Relaxed structures from a DFT study of the reaction CoCp2 → Co(C5H5)* + C5H5* (dissociative adsorption) on bare Co(0001)

They can include metastable forms and reference structures, such as a clean host or a free molecule. Learned potentials proposed many of the starting structures, and made any amorphous part.

A slab (C10Co65H10, net moment 116.7 μB), relaxed in r2SCAN+rVV10 with the first 32 atoms held:
85
Lattice="9.8533 0 0 -4.9267 8.5332 0 0 0 25" pbc="T T F"
Co 0 1.422 6
Co 2.463 1.422 6
Co 4.927 1.422 6
Co 7.39 1.422 6
Co -1.232 3.555 6
Co 1.232 3.555 6
Co 3.695 3.555 6
Co 6.158 3.555 6
Co -2.463 5.689 6
Co 0 5.689 6
Co 2.463 5.689 6
Co 4.927 5.689 6
Co -3.695 7.822 6
Co -1.232 7.822 6
Co 1.232 7.822 6
Co 3.695 7.822 6
Co 1.232 0.711 8.001
Co 3.695 0.711 8.001
Co 6.158 0.711 8.001
Co 8.622 0.711 8.001
Co 0 2.844 8.001
Co 2.463 2.844 8.001
Co 4.927 2.844 8.001
Co 7.39 2.844 8.001
Co -1.232 4.978 8.001
Co 1.232 4.978 8.001
Co 3.695 4.978 8.001
Co 6.158 4.978 8.001
Co -2.463 7.111 8.001
Co 0 7.111 8.001
Co 2.463 7.111 8.001
Co 4.927 7.111 8.001
Co 7.385 1.428 10.038
Co -1.239 3.557 10.04
Co 1.233 3.558 10.048
Co 3.683 3.556 10.041
Co 6.15 3.561 10.047
Co 4.921 5.7 10.045
Co 0.012 1.416 10.059
Co 2.457 1.409 10.122
Co 4.904 1.418 10.059
Co -2.47 5.71 10.06
Co -0.004 5.698 10.051
Co 2.458 5.693 10.106
Co -3.687 7.833 10.118
Co -1.242 7.829 10.083
Co 1.221 7.822 10.052
Co 3.696 7.821 10.05
Co 6.169 0.737 11.95
Co -1.245 4.954 11.95
Co 8.603 0.738 11.952
Co -0.027 2.846 11.953
Co 4.935 2.844 11.956
Co 7.381 2.849 11.981
Co 2.448 2.879 12
Co 1.182 4.955 12.03
Co 3.739 4.952 12.014
Co 6.161 4.97 11.959
Co 0.031 7.094 12.01
Co 4.883 7.111 12.008
Co 2.458 7.168 12.031
Co 1.182 0.737 12.115
Co 3.723 0.723 12.076
Co -2.458 7.077 12.068
Co 2.482 5.683 13.78
C -1.356 7.891 13.976
C 3.386 0.79 14.089
C 1.952 1.034 14.124
C -2.648 7.247 14.083
C -3.648 8.301 14.108
H -0.424 7.392 14.236
H -4.666 8.147 14.444
H 4.122 1.448 14.532
H 1.512 1.952 14.493
H -2.792 6.265 14.514
H 3.469 3.456 15.419
H 4.9 5.714 15.442
C 3.067 4.453 15.514
C 3.827 5.65 15.527
C 1.694 4.797 15.644
H 0.86 4.113 15.676
C 1.613 6.21 15.741
C 2.926 6.742 15.666
H 3.185 7.788 15.722
H 0.709 6.783 15.876

A slab (C10Co65H10, net moment 114.9 μB), relaxed in r2SCAN+rVV10 with the first 32 atoms held:
85
Lattice="9.8533 0 0 -4.9267 8.5332 0 0 0 25" pbc="T T F"
Co 0 1.422 6
Co 2.463 1.422 6
Co 4.927 1.422 6
Co 7.39 1.422 6
Co -1.232 3.555 6
Co 1.232 3.555 6
Co 3.695 3.555 6
Co 6.158 3.555 6
Co -2.463 5.689 6
Co 0 5.689 6
Co 2.463 5.689 6
Co 4.927 5.689 6
Co -3.695 7.822 6
Co -1.232 7.822 6
Co 1.232 7.822 6
Co 3.695 7.822 6
Co 1.232 0.711 8.001
Co 3.695 0.711 8.001
Co 6.158 0.711 8.001
Co 8.622 0.711 8.001
Co 0 2.844 8.001
Co 2.463 2.844 8.001
Co 4.927 2.844 8.001
Co 7.39 2.844 8.001
Co -1.232 4.978 8.001
Co 1.232 4.978 8.001
Co 3.695 4.978 8.001
Co 6.158 4.978 8.001
Co -2.463 7.111 8.001
Co 0 7.111 8.001
Co 2.463 7.111 8.001
Co 4.927 7.111 8.001
Co -0.005 1.425 10.065
Co 2.46 1.426 10.059
Co 4.926 1.425 10.064
Co 7.387 1.424 10.069
Co -1.235 3.556 10.067
Co 1.228 3.558 10.066
Co 3.693 3.558 10.066
Co 6.156 3.556 10.066
Co -2.466 5.689 10.061
Co -0.002 5.69 10.063
Co 2.46 5.691 10.068
Co 4.922 5.691 10.064
Co -3.7 7.824 10.059
Co -1.234 7.824 10.057
Co 1.231 7.825 10.066
Co 3.691 7.825 10.068
Co 1.228 0.712 11.981
Co 3.695 0.711 11.977
Co 6.155 0.712 11.998
Co 8.62 0.712 11.998
Co -0.001 2.845 11.997
Co 2.462 2.845 11.99
Co 4.925 2.845 11.996
Co 7.388 2.846 11.998
Co -1.234 4.979 11.989
Co 1.229 4.98 11.995
Co 3.694 4.98 11.996
Co 6.157 4.979 11.987
Co -2.466 7.114 11.978
Co -0.002 7.115 11.985
Co 2.461 7.113 11.999
Co 4.925 7.114 11.993
H 2.662 0.964 14.385
H -3.344 6.106 14.632
H -0.69 6.409 14.699
C 2.595 0.948 15.467
C -2.732 6.088 15.526
C -1.325 6.258 15.563
H 0.42 0.65 15.802
H 4.732 1.083 16.093
C 1.409 0.778 16.218
C 3.692 1.003 16.377
Co -2.22 7.769 16.622
C -3.194 6.003 16.869
C -0.907 6.232 16.931
H 5.627 5.917 17.174
H 0.106 6.359 17.28
C 1.767 0.745 17.605
C 3.177 0.918 17.704
C -2.06 6.061 17.741
H 1.088 0.597 18.43
H 3.757 0.906 18.614
H -2.087 6.042 18.82

A slab (C10Co65H10, net moment 114.8 μB), relaxed in r2SCAN+rVV10 with the first 32 atoms held:
85
Lattice="9.8533 0 0 -4.9267 8.5332 0 0 0 25" pbc="T T F"
Co 0 1.422 6
Co 2.463 1.422 6
Co 4.927 1.422 6
Co 7.39 1.422 6
Co -1.232 3.555 6
Co 1.232 3.555 6
Co 3.695 3.555 6
Co 6.158 3.555 6
Co -2.463 5.689 6
Co 0 5.689 6
Co 2.463 5.689 6
Co 4.927 5.689 6
Co -3.695 7.822 6
Co -1.232 7.822 6
Co 1.232 7.822 6
Co 3.695 7.822 6
Co 1.232 0.711 8.001
Co 3.695 0.711 8.001
Co 6.158 0.711 8.001
Co 8.622 0.711 8.001
Co 0 2.844 8.001
Co 2.463 2.844 8.001
Co 4.927 2.844 8.001
Co 7.39 2.844 8.001
Co -1.232 4.978 8.001
Co 1.232 4.978 8.001
Co 3.695 4.978 8.001
Co 6.158 4.978 8.001
Co -2.463 7.111 8.001
Co 0 7.111 8.001
Co 2.463 7.111 8.001
Co 4.927 7.111 8.001
Co -0.006 1.424 10.065
Co 2.459 1.426 10.061
Co 4.924 1.425 10.064
Co 7.387 1.424 10.068
Co -1.235 3.555 10.064
Co 1.228 3.557 10.067
Co 3.691 3.558 10.068
Co 6.154 3.555 10.065
Co -2.468 5.69 10.059
Co -0.002 5.69 10.062
Co 2.46 5.69 10.068
Co 4.921 5.691 10.065
Co -3.7 7.823 10.061
Co -1.235 7.824 10.06
Co 1.229 7.824 10.065
Co 3.691 7.824 10.068
Co 1.228 0.712 11.984
Co 3.692 0.713 11.982
Co 6.156 0.712 11.993
Co 8.619 0.711 11.998
Co -0.003 2.845 11.996
Co 2.459 2.844 11.996
Co 4.924 2.845 11.996
Co 7.387 2.846 11.996
Co -1.235 4.978 11.981
Co 1.229 4.979 11.994
Co 3.694 4.98 11.998
Co 6.156 4.979 11.985
Co -2.467 7.113 11.984
Co -0.004 7.112 11.988
Co 2.459 7.112 11.998
Co 4.925 7.114 11.995
H -0.777 5.448 14.624
H 4.523 0.096 14.667
H 1.867 0.401 14.724
H 6.418 5.766 14.678
C -1.394 5.458 15.514
C -2.799 5.63 15.545
C 3.92 0.202 15.561
C 2.513 0.362 15.592
Co -1.886 7.164 16.563
C 4.379 0.117 16.911
C -0.931 5.398 16.864
C -3.212 5.661 16.914
C 2.1 0.391 16.962
H 0.1 5.308 17.169
H 0.476 8.489 17.215
H 1.081 0.473 17.308
H 5.63 5.808 17.261
C -2.061 5.485 17.732
C 3.259 0.272 17.78
H -2.037 5.489 18.811
H 3.278 0.233 18.858

A slab (C10Co65H10, net moment 113.8 μB), relaxed in r2SCAN+rVV10 with the first 32 atoms held:
85
Lattice="9.8533 0 0 -4.9267 8.5332 0 0 0 25" pbc="T T F"
Co 0 1.422 6
Co 2.463 1.422 6
Co 4.927 1.422 6
Co 7.39 1.422 6
Co -1.232 3.556 6
Co 1.232 3.556 6
Co 3.695 3.556 6
Co 6.158 3.556 6
Co -2.463 5.689 6
Co 0 5.689 6
Co 2.463 5.689 6
Co 4.927 5.689 6
Co -3.695 7.822 6
Co -1.232 7.822 6
Co 1.232 7.822 6
Co 3.695 7.822 6
Co 1.232 0.711 8.001
Co 3.695 0.711 8.001
Co 6.158 0.711 8.001
Co 8.622 0.711 8.001
Co 0 2.844 8.001
Co 2.463 2.844 8.001
Co 4.927 2.844 8.001
Co 7.39 2.844 8.001
Co -1.232 4.978 8.001
Co 1.232 4.978 8.001
Co 3.695 4.978 8.001
Co 6.158 4.978 8.001
Co -2.463 7.111 8.001
Co 0 7.111 8.001
Co 2.463 7.111 8.001
Co 4.927 7.111 8.001
Co -0.004 1.426 10.047
Co 2.46 1.426 10.05
Co 4.926 1.421 10.048
Co -1.234 3.556 10.048
Co -0.003 5.691 10.05
Co 1.227 7.828 10.05
Co 7.381 1.422 10.05
Co 1.226 3.557 10.059
Co 3.689 3.561 10.057
Co 6.153 3.58 10.073
Co -2.482 5.696 10.11
Co 2.461 5.688 10.058
Co 4.925 5.692 10.108
Co -3.698 7.811 10.104
Co -1.249 7.816 10.07
Co 3.706 7.815 10.068
Co 1.23 0.732 11.964
Co 3.698 0.719 11.972
Co 6.156 0.714 11.993
Co 8.613 0.719 11.965
Co -0.003 2.846 11.979
Co 2.461 2.846 11.978
Co 4.921 2.822 11.962
Co 7.39 2.837 11.964
Co -1.215 4.971 11.966
Co 1.229 4.979 11.978
Co 3.672 4.967 12.006
Co 0.006 7.115 11.971
Co 2.441 7.122 11.964
Co 6.15 4.955 12.102
Co -2.439 7.13 12.083
Co 4.905 7.12 12.073
C 5.024 5.709 14.078
C 6.329 5.089 14.305
H 4.084 5.19 14.258
C -2.543 6.146 14.428
C 5.203 7.137 14.358
C -3.234 7.408 14.431
H 6.51 4.04 14.481
H 4.413 7.863 14.481
H -1.487 6.001 14.602
H -2.788 8.374 14.618
Co 5.962 6.226 15.997
H 3.78 5.082 17.409
C 4.733 5.57 17.549
H 6.181 3.87 17.554
C 5.999 4.932 17.624
C 4.95 6.977 17.639
H 4.188 7.739 17.586
C -2.855 5.942 17.784
C -3.505 7.204 17.808
H -1.792 5.773 17.856
H -3.025 8.166 17.895

A slab (C10Co65H10, net moment 116.8 μB), relaxed in r2SCAN+rVV10 with the first 32 atoms held:
85
Lattice="9.8533 0 0 -4.9267 8.5332 0 0 0 25" pbc="T T F"
Co 0 1.422 6
Co 2.463 1.422 6
Co 4.927 1.422 6
Co 7.39 1.422 6
Co -1.232 3.555 6
Co 1.232 3.555 6
Co 3.695 3.555 6
Co 6.158 3.555 6
Co -2.463 5.689 6
Co 0 5.689 6
Co 2.463 5.689 6
Co 4.927 5.689 6
Co -3.695 7.822 6
Co -1.232 7.822 6
Co 1.232 7.822 6
Co 3.695 7.822 6
Co 1.232 0.711 8.001
Co 3.695 0.711 8.001
Co 6.158 0.711 8.001
Co 8.622 0.711 8.001
Co 0 2.844 8.001
Co 2.463 2.844 8.001
Co 4.927 2.844 8.001
Co 7.39 2.844 8.001
Co -1.232 4.978 8.001
Co 1.232 4.978 8.001
Co 3.695 4.978 8.001
Co 6.158 4.978 8.001
Co -2.463 7.111 8.001
Co 0 7.111 8.001
Co 2.463 7.111 8.001
Co 4.927 7.111 8.001
Co 4.923 1.429 10.038
Co -1.227 3.557 10.041
Co 1.222 3.557 10.047
Co 3.692 3.558 10.041
Co 6.157 3.561 10.045
Co -2.466 5.7 10.044
Co 2.46 5.699 10.05
Co -0.001 1.409 10.125
Co 2.443 1.417 10.062
Co 7.405 1.418 10.056
Co -0.002 5.693 10.107
Co 4.924 5.712 10.062
Co -3.71 7.832 10.115
Co -1.24 7.822 10.052
Co 1.234 7.822 10.053
Co 3.699 7.829 10.085
Co 6.139 0.737 11.948
Co 3.707 0.738 11.953
Co 2.482 2.846 11.957
Co 4.927 2.85 11.981
Co 7.374 2.845 11.953
Co 0.007 2.88 12.002
Co -1.282 4.953 12.014
Co 1.278 4.954 12.028
Co 3.702 4.956 11.952
Co 6.148 4.969 11.955
Co -2.426 7.112 12.005
Co 2.425 7.097 12.011
Co -0.001 7.165 12.035
Co 1.273 0.735 12.114
Co 8.582 0.725 12.077
Co 4.918 7.08 12.071
Co -0.021 5.668 13.78
C 3.794 7.916 13.985
C 8.954 0.806 14.09
C 0.543 1.004 14.124
C 5.063 7.228 14.091
C -3.757 8.246 14.102
H 2.844 7.45 14.242
H -2.739 8.059 14.426
H 8.239 1.492 14.523
H 1.013 1.9 14.507
H 5.177 6.239 14.515
H -1.087 3.477 15.42
H -2.438 5.782 15.444
C -0.651 4.458 15.515
C -1.367 5.682 15.527
C 0.734 4.754 15.646
H 1.544 4.042 15.68
C 0.865 6.163 15.744
C -0.429 6.741 15.667
H -0.651 7.796 15.722
H 1.79 6.701 15.881

A slab (C10Co65H10, net moment 116.8 μB), relaxed in r2SCAN+rVV10 with the first 32 atoms held:
85
Lattice="9.8533 0 0 -4.9267 8.5332 0 0 0 25" pbc="T T F"
Co 0 1.422 6
Co 2.463 1.422 6
Co 4.927 1.422 6
Co 7.39 1.422 6
Co -1.232 3.555 6
Co 1.232 3.555 6
Co 3.695 3.555 6
Co 6.158 3.555 6
Co -2.463 5.689 6
Co 0 5.689 6
Co 2.463 5.689 6
Co 4.927 5.689 6
Co -3.695 7.822 6
Co -1.232 7.822 6
Co 1.232 7.822 6
Co 3.695 7.822 6
Co 1.232 0.711 8.001
Co 3.695 0.711 8.001
Co 6.158 0.711 8.001
Co 8.622 0.711 8.001
Co 0 2.844 8.001
Co 2.463 2.844 8.001
Co 4.927 2.844 8.001
Co 7.39 2.844 8.001
Co -1.232 4.978 8.001
Co 1.232 4.978 8.001
Co 3.695 4.978 8.001
Co 6.158 4.978 8.001
Co -2.463 7.111 8.001
Co 0 7.111 8.001
Co 2.463 7.111 8.001
Co 4.927 7.111 8.001
Co 0.001 1.43 10.05
Co 2.455 1.433 10.048
Co 4.921 1.431 10.039
Co -0.001 5.685 10.05
Co 1.234 7.824 10.034
Co 7.381 1.422 10.091
Co -1.229 3.56 10.055
Co 1.226 3.558 10.065
Co 3.691 3.562 10.059
Co 6.152 3.578 10.063
Co -2.472 5.697 10.083
Co 2.462 5.692 10.059
Co 4.939 5.701 10.103
Co -3.697 7.814 10.095
Co -1.248 7.82 10.063
Co 3.705 7.812 10.057
Co 0.01 7.109 11.942
Co 1.227 0.725 11.987
Co 3.683 0.724 11.956
Co 6.099 0.686 12.024
Co 8.65 0.693 12.008
Co -0.023 2.834 11.997
Co 2.456 2.849 11.977
Co 4.935 2.827 11.98
Co 7.389 2.869 12.013
Co -1.215 4.978 11.998
Co 1.23 4.976 11.975
Co 3.675 4.982 11.987
Co 2.449 7.145 11.977
Co 6.16 4.957 12.071
Co -2.427 7.131 12.081
Co 4.909 7.123 12.077
Co 7.374 1.385 13.785
C -2.539 5.722 14.003
C 5.958 5.227 14.086
C 5.079 6.381 14.077
C -2.565 7.164 14.098
C -3.956 7.568 14.058
H -1.665 5.123 14.259
H 0.625 0.015 14.369
H 4.061 6.343 14.441
H 5.686 4.269 14.505
H -1.772 7.763 14.525
H 0.792 8.119 15.428
C 6.424 0.397 15.524
H 5.122 2.201 15.477
C 7.835 0.265 15.641
C 6.113 1.78 15.557
C 8.392 1.564 15.738
C 7.328 2.504 15.689
H 3.459 7.873 15.676
H -0.413 1.803 15.836
H 7.428 3.574 15.778

A slab (C10Co65H10, net moment 116.8 μB), relaxed in r2SCAN+rVV10 with the first 32 atoms held:
85
Lattice="9.8533 0 0 -4.9267 8.5332 0 0 0 25" pbc="T T F"
Co 0 1.422 6
Co 2.463 1.422 6
Co 4.927 1.422 6
Co 7.39 1.422 6
Co -1.232 3.555 6
Co 1.232 3.555 6
Co 3.695 3.555 6
Co 6.158 3.555 6
Co -2.463 5.689 6
Co 0 5.689 6
Co 2.463 5.689 6
Co 4.927 5.689 6
Co -3.695 7.822 6
Co -1.232 7.822 6
Co 1.232 7.822 6
Co 3.695 7.822 6
Co 1.232 0.711 8.001
Co 3.695 0.711 8.001
Co 6.158 0.711 8.001
Co 8.622 0.711 8.001
Co 0 2.844 8.001
Co 2.463 2.844 8.001
Co 4.927 2.844 8.001
Co 7.39 2.844 8.001
Co -1.232 4.978 8.001
Co 1.232 4.978 8.001
Co 3.695 4.978 8.001
Co 6.158 4.978 8.001
Co -2.463 7.111 8.001
Co 0 7.111 8.001
Co 2.463 7.111 8.001
Co 4.927 7.111 8.001
Co 0.003 1.431 10.046
Co 2.457 1.434 10.047
Co 4.922 1.431 10.037
Co -0.002 5.685 10.049
Co 1.235 7.824 10.033
Co 7.383 1.423 10.091
Co -1.229 3.56 10.056
Co 1.227 3.559 10.065
Co 3.693 3.563 10.059
Co 6.154 3.578 10.068
Co -2.473 5.698 10.087
Co 2.463 5.692 10.061
Co 4.938 5.7 10.101
Co -3.697 7.814 10.097
Co -1.249 7.821 10.063
Co 3.706 7.812 10.057
Co 0.012 7.11 11.941
Co 1.231 0.725 11.981
Co 3.683 0.724 11.955
Co 6.097 0.687 12.02
Co 8.657 0.691 12.007
Co -0.021 2.833 11.995
Co 4.934 2.826 11.98
Co 2.458 2.851 11.977
Co 7.392 2.864 12.018
Co -1.213 4.978 11.999
Co 1.231 4.977 11.975
Co 3.673 4.986 11.989
Co 2.451 7.148 11.978
Co 6.16 4.956 12.076
Co -2.424 7.132 12.088
Co 4.915 7.121 12.073
Co 7.376 1.356 13.783
C -2.498 5.718 14.015
C 6.02 5.175 14.097
C 5.099 6.293 14.068
C -2.575 7.157 14.108
C -3.98 7.513 14.06
H -1.602 5.149 14.262
H 4.078 6.216 14.42
H -4.363 8.475 14.38
H 5.782 4.205 14.506
H -1.805 7.787 14.534
H 0.723 8.136 15.409
C 6.39 0.381 15.513
H 5.166 2.238 15.501
C 7.794 0.186 15.618
C 6.14 1.775 15.566
H 3.376 7.77 15.63
C 8.408 1.458 15.731
C 7.385 2.445 15.702
H -0.388 1.651 15.831
H 7.532 3.508 15.803

A slab (C10Co65H10, net moment 116.7 μB), relaxed in r2SCAN+rVV10 with the first 32 atoms held:
85
Lattice="9.8533 0 0 -4.9267 8.5332 0 0 0 25" pbc="T T F"
Co 0 1.422 6
Co 2.463 1.422 6
Co 4.927 1.422 6
Co 7.39 1.422 6
Co -1.232 3.556 6
Co 1.232 3.556 6
Co 3.695 3.556 6
Co 6.158 3.556 6
Co -2.463 5.689 6
Co 0 5.689 6
Co 2.463 5.689 6
Co 4.927 5.689 6
Co -3.695 7.822 6
Co -1.232 7.822 6
Co 1.232 7.822 6
Co 3.695 7.822 6
Co 1.232 0.711 8.001
Co 3.695 0.711 8.001
Co 6.158 0.711 8.001
Co 8.622 0.711 8.001
Co 0 2.844 8.001
Co 2.463 2.844 8.001
Co 4.927 2.844 8.001
Co 7.39 2.844 8.001
Co -1.232 4.978 8.001
Co 1.232 4.978 8.001
Co 3.695 4.978 8.001
Co 6.158 4.978 8.001
Co -2.463 7.111 8.001
Co 0 7.111 8.001
Co 2.463 7.111 8.001
Co 4.927 7.111 8.001
Co 7.386 1.429 10.038
Co -1.232 3.561 10.045
Co 1.236 3.557 10.042
Co 3.686 3.556 10.048
Co 6.157 3.557 10.04
Co -0.002 5.699 10.044
Co 0.015 1.418 10.056
Co 2.462 1.409 10.123
Co 4.907 1.416 10.061
Co -2.465 5.711 10.061
Co 2.462 5.693 10.107
Co 4.924 5.699 10.051
Co -3.692 7.828 10.082
Co -1.247 7.833 10.118
Co 1.224 7.821 10.051
Co 3.698 7.822 10.052
Co 8.602 0.736 11.948
Co 6.171 0.736 11.953
Co -0.015 2.845 11.953
Co 4.948 2.846 11.956
Co 7.391 2.85 11.981
Co 2.472 2.88 12.004
Co -1.242 4.97 11.955
Co 1.182 4.953 12.014
Co 3.742 4.954 12.028
Co 6.166 4.956 11.952
Co 0.037 7.111 12.003
Co 4.889 7.095 12.011
Co 2.463 7.165 12.033
Co 1.193 0.724 12.072
Co 3.738 0.738 12.115
Co -2.473 7.081 12.071
Co 2.443 5.668 13.78
C -3.582 7.914 13.98
C 1.538 0.811 14.086
C 2.972 1.049 14.124
C -2.292 7.264 14.089
C -1.288 8.312 14.113
H 5.337 7.421 14.24
H -0.269 8.156 14.447
H 0.802 1.477 14.517
H 3.416 1.966 14.492
H -2.154 6.28 14.519
H 1.323 3.514 15.433
H 0.027 5.852 15.436
C 1.782 4.486 15.521
C 1.095 5.726 15.523
H 3.966 4.02 15.695
C 3.173 4.751 15.653
C 3.337 6.157 15.738
C 2.058 6.765 15.656
H 1.859 7.825 15.701
H 4.275 6.674 15.87
